Simulation summary

We ran r2SCAN on Pt1 Sb1 Sr1 (space group P-6m2, hexagonal) and found that its formation enthalpy is -1.09 eV atom⁻¹. When a sheet of Ca1 I4 Sr1 (space group P2/m, monoclinic) (1-layer) is calculated with r2SCAN+D3(BJ), the hole conductivity effective mass (directional harmonic mean) is 0.673 mₑ. When the (110) surface of Sc8Hf2Zr (space group P-1) (8.6 Å film) is calculated with LDA, the workfunction is 2.64 eV. We ran TASK on the (11-20) surface of CdHg4Se2Te3 (space group R3m) (4.5 Å film) and found that its E_vac − E_VBM is 5.37 eV. We ran PBEsol+DMFT on Co1 Cu3 Ni1 (space group Imm2, orthorhombic) and found that its theoretical band gap is 0.00 eV. We ran HSE06 on Y2 Zn3 (space group Cmcm, orthorhombic) and found that its theoretical band gap is 0.00 eV. We ran PBEsol on Ti2Co3Ir2Pt (space group C2/m) and found that its bulk modulus B0 is 273 GPa. We ran HSE06 on the (1 0 0) surface of Cu1 Ir1 (space group C2/m, monoclinic) (17.1 Å thin film) (remark: doubtful: it includes the strain energy of another functional's geometry) and found that its E_surf is 1.85 J/m^2. When Co1 Pt1 Sn1 U2 (space group Pmc2_1, orthorhombic) is calculated with MS0 (remark: doubtful), the formation enthalpy is -0.24 eV atom⁻¹. When the (1 1 0) surface of Cu1 Mg1 Sc1 Zn1 (space group F-43m, cubic) (9.0 Å thin film) is calculated with HSE06 (remark: doubtful: it includes the strain energy of another functional's geometry), the E_surf is 1.24 J/m^2. We ran HISS on bismuth at the tellurium position (6-fold site) in La2 Mo1 O12 Te3 (space group Pnma, orthorhombic) (1 out of 12) (remark: doubtful: the cell isn't fully relaxed) and found that its theoretical largest gap near EF is 3.202 eV, its theoretical occupied-unoccupied gap is 1.950 eV, its M_tot per cell is 1 Bohr magnetons and its maximum spin magnetic moment on a single atom is 0.435 Bohr magnetons. When Hg1 Mg1 Te2 (space group R3m, rhombohedral) is calculated with PBEsol, the mean atomic volume is 34.0 Å³ per atom. We ran HSE06 on tin at the tellurium position in platinum ditelluride (space group P-3m1, trigonal) (1 out of 18) and found that its substitutional energy is -0.24 eV. We ran PBEsol on neutral antisite antimony on the indium sublattice (site 1 of 3) in Al1 Ga4 In3 Sb8 (space group Cm, monoclinic) (cell size N_atoms = 48) (remark: doubtful: the moment doesn't fit the electron count, so bands are partly filled on this k-mesh) and found that its M_tot per cell is 0.667 Bohr magnetons and its maximum spin magnetic moment on a single atom is 0.112 Bohr magnetons. When the neutral aluminum self-interstitial in Al1 Ba4 Zn1 (space group P4/mmm, tetragonal) (supercell size: 24 atoms, reference: pure elements) is calculated with r2SCAN, the E_f is 0.39 eV. When rhombohedral barium bismuthate (space group R-3, rhombohedral) is calculated with r2SCAN, the formation enthalpy is -1.99 eV atom⁻¹. We ran r2SCAN+rVV10 on a neutral Rb vacancy in Rb2TeN2 (space group C2/c) (30-atom cell) and found that its theoretical largest gap near EF is 1.880 eV and its theoretical occupied-unoccupied gap is 0.000 eV. We ran MACE-MPA-0 (machine-learned potential) on wolframite-type scandium tantalate and found that its mean atomic volume is 12.0 Å³ per atom. We ran r2SCAN on the (1 1 0) surface of plutonium diantimonide (space group Cmce, orthorhombic) (8.6 Å thin film) and found that its D(E) averaged from about 0.4 eV below to about 0.4 eV above EF is 0.951 states/eV per atom, its spin polarization near the Fermi level is 72.65 % and its maximum spin magnetic moment on a single atom is 5.262 Bohr magnetons. When La substituting for Sr in SrRhAs (space group P63/mmc) (1 in 8) is calculated with r2SCAN, the unit-cell parameter a is 4.194 Å, the c lattice constant is 9.042 Å, the mean distance between the dopant and its 12 nearest neighbours is 3.276 Å and the relative change in volume per atom is -0.695 %. We ran r2SCAN+D3(BJ) on Hf5 S2 Se10 Zr1 (space group P1, triclinic) (remark: doubtful) and found that its average electron effective mass is 0.52 mₑ. When lead at the tin position in Ge1 Mg2 N4 Sn1 (space group Pmn2_1, orthorhombic) (1 out of 4) is calculated with r2SCAN+rVV10, the substitutional energy is 1.90 eV. We ran HSE06 on neutral antisite gold on the lanthanum sublattice in Au4 Ba3 La1 (space group P4/mmm, tetragonal) (supercell size: 32 atoms, reference: pure elements) (remark: doubtful: it includes the strain energy of another functional's geometry) and found that its E_f is 1.62 eV. We ran PET-MAD-S 1.6 (machine-learned potential) on Ba2Ca7Se3Te6 (space group Cm) and found that its isotropic shear modulus μ (Hill approximation) is 24.56 GPa, its VRH-averaged elastic modulus E is 61.41 GPa, its maximum phonon frequency at Γ (simulation cell) is 231.8 cm⁻¹, its energy relative to the composition-weighted average of Ca3SeTe2 and Ba3SeTe2 in their P-3m1 forms is 33.26 meV atom⁻¹, its Poisson's ratio (Voigt–Reuss–Hill average) is 0.250 and its longitudinal wave velocity of the polycrystalline aggregate is 4.096 km s⁻¹. We ran HSE06 on the (1 0 1) surface of Be2 N2 Sr1 (space group I4/mcm, tetragonal) (8.9 Å thin film) and found that its CBM depth below vacuum is 1.65 eV. When the (1 0 1) surface of Mn5 Nb4 Ta1 (space group P4/mmm, tetragonal) (8.9 Å thin film) is calculated with N12, the D(E) averaged from about 0.2 eV below to about 0.2 eV above EF is 0.821 states/eV per atom. When Ga8 Ge1 Pt6 (space group R-3, rhombohedral) is calculated with SG4, the D(E) averaged from about 0.4 eV below to about 0.4 eV above EF is 0.219 states/eV per atom. When the (1 0 0) surface of Ce1 K1 Se4 (space group P4/nbm, tetragonal) (9.4 Å thin film) is calculated with PBEsol, the net magnetic moment μ is 0.17 μ_B/atom. When the (0 0 1) surface of P1 Sr2 (space group Fd-3m, cubic) (9.3 Å thin film) is calculated with r2SCAN, the average distance from each atom to its closest neighbor is 2.971 Å, the separation of the film's two opposite outermost atomic planes is 6.401 Å and the separation of the closest pair of atoms is 2.929 Å. We ran r2SCAN+SOC on Mo2 Ta1 Ti1 (space group P4mm, tetragonal) and found that its D(E) averaged from about 0.2 eV below to about 0.2 eV above EF is 1.013 states/eV per atom and its Fermi-surface average of vF is 4.273 10⁵ m/s. When Mg1 P4 V6 (space group P-6m2, hexagonal) is calculated with r2SCAN, the D(E) averaged from about 0.4 eV below to about 0.4 eV above EF is 0.793 states/eV per atom. When As4 Ca3 Hg2 (space group C2/m, monoclinic) is calculated with r2SCAN, the unit-cell parameter a is 15.77 Å, the b lattice parameter is 4.392 Å, the c lattice constant is 6.784 Å, the ρ is 6.300 g/cc, the average distance from each atom to its closest neighbor is 2.762 Å and the conventional-cell β is 112.9 °.